bare TiN(100) vs. a-Al₂O₃, σ(OH) = 7.2 nm⁻², initial uptake of MoOCl4 after the inhibitor pyridine (100 Pa; a layer with a one-molecule gap in each cell wherever it stays), precursor partial pressure 10 Pa; transition-state theory on optB88-vdW//r2SCAN+rVV10 (no better than guessing on published processes) (remark: r2SCAN+rVV10 missed its lab check on sticking probabilities; first steps on ideal surfaces, not a film's selectivity; one patch of a glass that a learned potential made; the slab has a lower form; this approach missed its lab check on selectivity; uptake on TiN(100) may be too high); log10 of the uptake rate on TiN(100) over that on Al2O3 (250 °C): 0.0; log10 of the uptake rate on TiN(100) over that on Al2O3 (400 °C): 0.0